Simulation summary

Calculations on the Al-terminated RuAl(100) slab with F substituted at one Al site 2.8 Å below the surface with r2SCAN+rVV10 on rescaled rev-vdW-DF2 geometries (remark: the same calculation in rev-vdW-DF2 missed its lab check on pure metals) yield a substitution energy (F taken from gaseous HF minus ½ H2, Al returned to solid Al) of 5.79 eV and a segregation energy (from the like site 5.8 Å deep, negative if this site is favored) of -0.21 eV.
With RPBE on rescaled rev-vdW-DF2 geometries, we obtain for Br-doped Ru(0001) (one substitutional dopant, site 4.2 Å below the surface) (remark: the same calculation in rev-vdW-DF2 missed its lab check on pure metals) a substitution energy (Br taken from gaseous HBr minus ½ H2, Ru returned to solid Ru) of 4.74 eV.
Calculations on substitutional N at the Si site 1.6 Å below the Ni/Si-terminated NiSi(010) surface (off-site relaxation of N, indices for a cell with b < a < c) with RPBE on rescaled rev-vdW-DF2 geometries (remark: the same calculation in rev-vdW-DF2 missed its lab check on pure metals; metastable, as a structure with a displaced host atom lies lower) yield a substitution energy (N taken from gaseous NH3 minus 3/2 H2, Si returned to solid Si) of 2.39 eV and a segregation energy (from the like site 5.0 Å deep, negative if this site is favored) of -1.63 eV.
Calculations on Br substituting for one Si atom at a depth of 4.4 Å in Si-terminated tetragonal MoSi2(112) with BEEF-vdW on rescaled rev-vdW-DF2 geometries (remark: the same calculation in rev-vdW-DF2 missed its lab check on pure metals) yield a substitution energy (Br taken from gaseous HBr minus ½ H2, Si returned to solid Si) of 4.02 eV.
Calculations on substitutional Ni at the Co site 4.1 Å below the Al/Co-terminated CoAl(110) surface with RPBE on rescaled rev-vdW-DF2 geometries (remark: the same calculation in rev-vdW-DF2 missed its lab check on pure metals) yield a substitution energy (Ni taken from ferromagnetic solid Ni, Co returned to ferromagnetic solid Co) of -0.05 eV.
Calculations on I in place of one Ti atom 1.3 Å below the Al-terminated γ-TiAl(110) surface (indices of the four-atom cell, I relaxes off the site) with RPBE on rescaled rev-vdW-DF2 geometries (remark: the same calculation in rev-vdW-DF2 missed its lab check on pure metals; metastable, as the impurity lies lower away from the site) yield a substitution energy (I taken from gaseous HI minus ½ H2, Ti returned to solid Ti) of 1.12 eV and a segregation energy (from the like site 4.2 Å deep, negative if this site is favored) of -2.21 eV.
With RPBE on rescaled rev-vdW-DF2 geometries, we obtain for Ti in place of one Cu atom 4.1 Å below the Cu(111) surface (remark: the same calculation in rev-vdW-DF2 missed its lab check on pure metals) a substitution energy (Ti taken from solid Ti, Cu returned to solid Cu) of 0.17 eV.
Calculations on Ga in place of one Co atom in the top plane of the ferromagnetic Co(0001) surface with BEEF-vdW on rescaled rev-vdW-DF2 geometries (remark: the same calculation in rev-vdW-DF2 missed its lab check on pure metals) yield a substitution energy (Ga taken from gaseous GaH3 minus 3/2 H2, Co returned to ferromagnetic solid Co) of -2.46 eV and a segregation energy (from the like site 4.0 Å deep, negative if this site is favored) of -0.84 eV.